Computed values

r²SCAN run on Mg3Zn5Te8 (space group Pmm2), Pmm2 order with 25% unlike pairs finished: energy relative to the Pmm2 ordering with 54% unlike pairs = -4.549 meV/atom